First-principles data

When Ge substituting for Al neighboring Ge substituting for Al in alpha-alumina (space group R-3c) (charge +1, spin 1/2, about C3 symmetry, nucleus: Al with 6 O at 1.83 to 2.01 Å, 3.7 Å from the atom with the most spin, mean of 3 alike) is calculated with DD-PBE0 on HSE06 geometries (remark: this charge is never the stable one), the quadrupole coupling eQVzz/h of ²⁷Al is 2.73 MHz and the net spin on the atom (in its Voronoi cell) is 0.002 electrons.
When Zn substituting for Al neighboring a H interstitial in aluminum nitride (charge +1, spin 1/2, about Cs symmetry, nucleus: Al with 4 N at 1.88 to 1.90 Å, 4.94 Å from the atom with the most spin, mean of 2 alike) is calculated with r²SCAN on HSE06 geometries, the quadrupole coupling eQVzz/h of ²⁷Al is -1.81 MHz and the net spin on the atom (in its Voronoi cell) is 0.005 electrons.